First-principles data

We ran r2SCAN+rVV10 on the rubidium gold selenide RbAu3Se2 (P-3m1, no. 164) and found that its electron mass (in the ab plane) is 0.34 m_e and its electron mass (along c) is 0.47 m_e.
When LiAgTeCl6 (P-31c) is calculated with r2SCAN+rVV10, the field gradient Vzz (Te) is 0.89 ×10²¹ V/m², the field gradient's asymmetry (Te) is 0.00, the field gradient Vzz (Cl) is 16.9 ×10²¹ V/m², the field gradient's asymmetry (Cl) is 0.42, the quadrupole coupling size (Cl) is 33.3 MHz and the highest NQR line (Cl) is 17.1 MHz.
When the rubidium gold neptunium telluride RbAuNpTe3 (Cmcm, no. 63) is calculated with r2SCAN+rVV10, the electrons per atom (filled shells, Rb 4p) is 6.0, the band centre from the valence band top (filled shells, Rb 4p) is -11.15 eV, the electrons per atom (filled shells, Au 5d) is 9.7, the band centre from the valence band top (filled shells, Au 5d) is -3.91 eV, the electrons per atom (filled shells, Np 6d) is 2.4 and the electrons per atom (filled shells, Np 5f) is 4.1.
When GdCu3(OH)6Cl3 (P-3m1) is calculated with r2SCAN, the gap slope with pressure is 13.7 meV/GPa, the theoretical gap slope with log volume is -0.88 eV, the theoretical least direct gap slope with log volume is -0.88 eV, the log moment slope with log volume is 0.01 and the hydrostatic bulk modulus is 64.3 GPa.